1. Zn3TeO6 [R3]: MACE-MPA-0 (machine-learned potential) lowest optical-branch frequency at the BZ center (negative for an imaginary mode) 94.08 1/cm
2. tetragonal InSnTe$_2$ [P4/mmm], -0.5% biaxial strain in the (001) plane: LDA lowest optical-branch frequency at the BZ center (negative for an imaginary mode) 36.07 1/cm
3. orthorhombic Cr$_2$Fe$_2$Ni [Fmm2]: MEAM (force field) lowest optical-branch frequency at the BZ center (negative for an imaginary mode) 70.82 1/cm
4. hexagonal ordered In$_{0.5}$Ga$_{0.5}$S [P-6m2]: LDA lowest optical-branch frequency at the BZ center (negative for an imaginary mode) 22.20 1/cm